Y3MgZn4 (space group R-3m, No. 166), (0001)-oriented surface, terminated by Mg over Zn / r2SCAN meta-GGA / work function 3.78 eV